DFT results

## Mo on the Ni site at the (101) twin boundary in MnP-type NiSi, solute coverage of one atom per 1.01 nm²
DFT-r2SCAN results
remark: not checked against measurements
segregation energy from a substitutional site in bulk NiSi (negative if bound) (most stable site): -0.23 eV